According to r2SCAN+D3(BJ), a two-dimensional crystal of orthorhombic NiFe2Te2 (Ibam) (1 ML) has an E_f of 0.01 eV per atom. According to HSE06, SrMgH4 (Cmc21) has a calculated smallest direct gap of 4.290 eV. According to r2SCAN+D3(BJ), a neutral O interstitial in monoclinic Zn2Sn3CdO6 (Cm) (simulation box of 24 atoms) has a greatest distance moved by any host atom of 0.441 Å. According to PBEsol+DMFT, the (10-10) surface plane of hexagonal Fe3As (P63/mmc) (8.7 Å thick layer) has a largest local d moment surviving at long times in the paramagnet of 2.218 μ_B and a largest instantaneous d-shell magnetic moment of 2.554 μ_B. According to r2SCAN+SOC, a neutral Sb vacancy defect in tetragonal Pt7CaSb2P2 (I4/mmm) (24 atoms per supercell, pure elements as reference) (remark: doubtful: it includes the strain energy of another functional's geometry) has a defect formation energy of 2.44 eV. According to GGA-PBEsol, a neutral Ca interstitial in orthorhombic CuMgCa (Pbcm) (24 atoms per supercell, pure elements as reference) has a defect formation energy of 2.37 eV. According to r2SCAN+SOC, Li replacing Ta in hexagonal Ta2N (P-31m) (1-in-18 replacement) has a DOS within ~0.4 eV of EF of 0.302 states/eV per atom. According to WC, the (1 0 0) surface plane of orthorhombic ZnCu2O3 (Pmmn) (3.9 Å thick layer) has a VBM depth below vacuum of 5.63 eV. At the r²SCAN level, monoclinic PbSnNb (Cc) shows an average bond length from Sn to its 15 closest atoms of 3.424 Å and an average bond length from Pb to its 15 closest atoms of 3.426 Å. At the LDA level, a neutral Cu interstitial in Cd6S2SeTe3 (Cm) (36-atom cell, from the pure elements) (remark: doubtful: it includes the strain energy of another functional's geometry) shows a defect formation energy of 1.67 eV. According to r²SCAN, a neutral Cu-on-Al antisite (site 2 of 4) in Rh2CuAgAl8 (P-1) (24-atom cell) has a mean radial displacement of the defect's first coordination shell (positive outward) of -0.025 Å and a greatest distance moved by any host atom of 0.226 Å. At the GGA-PBEsol level, monoclinic Au2Ag5 (C2/m) shows a DOS within ~0.4 eV of EF of 0.260 states/eV per atom.